DFT results

PBEsol on HSE06 geometries run on w-AlN, aluminum-site lithium (Li_Al), charge -1, spin 1/2, about C3v symmetry, nucleus: N with 3 Al at 1.82 to 1.85 Å and 1 Li at 1.95 Å, 3.34 Å from the atom with the most spin, mean of 3 alike (remark: the sign means little, as η is near 1) finished: e²Qq/h (¹⁴N) = -0.46 MHz